Computed values

crystal & space group & system & theory & remark & result \\
\hline
amorphous Si$_3$N$_4$ bearing 4.3 NH$_2$ groups and 4.3 NH groups per square nanometer & - & Mo atom (in C6MoO6; bonded to 6 C) of reacted Mo(CO)6 (turned into C6H2MoNO6 (with NH2 from the slab, on Si)), surface coverage 0.86 nm⁻² & PBEsol ΔSCF on r²SCAN+rVV10 geometries & its lab check passed, but had no case like this; one small patch, and a learned potential made the glass; the surface is metastable, as it has a lower form; its calibration, in a metal, may not carry over; other products may be lower; less sure for a transition metal in a compound & Mo 3d5/2 core ionization energy (relative to the vacuum level of the surface with no adsorbate, calibrated using one experimental peak) 232.00 eV \\
vanadium disilicide & P6$_2$22, #180 & (11-22)-oriented surface, outer planes as cut: VSi2/Si/VSi/VSi2 at depths of 0.0/1.2/1.3/1.6 Å & RPBE//rev-vdW-DF2 & not checked against measurements & surface formation energy 2.12 J/m² \\
single gas-phase pair of neutral Cr and Ga atoms & - & lowest-energy spin-unrestricted solution found & scalar-relativistic r²SCAN & - & expectation value of the S² operator with the atoms 1.2 Å apart 3.92; expectation value of the S² operator with the atoms 1.3 Å apart 3.99; expectation value of the S² operator with the atoms 1.4 Å apart 4.07; expectation value of the S² operator with the atoms 1.5 Å apart 4.18; expectation value of the S² operator with the atoms 1.6 Å apart 8.98; expectation value of the S² operator with the atoms 1.8 Å apart 9.13 \\
low-density non-crystalline InGaZnO$_4$ (mass density 4.75 g/cm³) & - & O vacancy (charge +1; the missing O was bonded to 3 In and 1 Ga; nearest metals In at 2.3 Å, Ga at 2.3 Å, In at 2.4 Å, In at 2.5 Å and In at 3.6 Å) & HSE & not checked against measurements; a learned potential made the glass & energy relative to the average of the two neighboring charge states (positive if this form is never stable) 1.62 eV \\